T′-La2CuO4 (I4/mmm), Rh atom occupying a Cu lattice site, 1 in 5 | MACE-MPA-0 (machine-learned potential) | substitution energy: 0.49 eV
Ag3CuAl2 (P3m1), Ga atom occupying an Al lattice site (site 2 of 2), 1 in 8 | DFT (LDA) (remark: doubtful: it includes the strain energy of another functional's geometry) | substitution energy: 0.11 eV
NiCuSn2 (Pmma), Zn atom occupying a Ni lattice site, 1 in 8 | SevenNet-0 (machine-learned potential) | substitution energy: 0.68 eV
Ca2MgRuO6 (C2/m), Sr atom occupying a Mg lattice site, 1 in 4 | DFT-PBEsol | substitution energy: 1.29 eV